DFT results

Calculations on orthorhombic NiPd3O6 [Cmmm] with r2SCAN+U shifted to the HSE06 gap yield a long-wavelength index of refraction of 3.39, an optical dielectric constant of 11.5, an index of refraction n for 589 nm light of 3.97, a birefringence Δn at long wavelengths of 0.298, a birefringence (λ = 589 nm) of 0.468 and a direct absorption edge (α = 1 μm⁻¹) of 1.06 eV.
With r2SCAN shifted to the HSE06 gap, we obtain for orthorhombic MgGaF5 [P212121] a long-wavelength index of refraction of 1.43, an optical dielectric constant of 2.04, an index of refraction n for 589 nm light of 1.43, a birefringence Δn at long wavelengths of 0.006, a birefringence (λ = 589 nm) of 0.006 and a constringence of 110.
With r2SCAN+rVV10 shifted to the HSE06 gap, we obtain for orthorhombic NdUBr6 [Amm2] a long-wavelength index of refraction of 2.09, an optical dielectric constant of 4.37, an index of refraction n for 589 nm light of 2.24, a birefringence Δn at long wavelengths of 0.211, a birefringence (λ = 589 nm) of 0.452 and a direct absorption edge (α = 1 μm⁻¹) of 1.80 eV.
With r2SCAN+rVV10 shifted to the HSE06 gap, we obtain for trigonal Ce(HPO3)2 [P-3m1] a long-wavelength index of refraction of 1.79, an optical dielectric constant of 3.19, an index of refraction n for 589 nm light of 1.85, a birefringence Δn at long wavelengths of 0.117, a birefringence (λ = 589 nm) of 0.142 and a constringence of 15.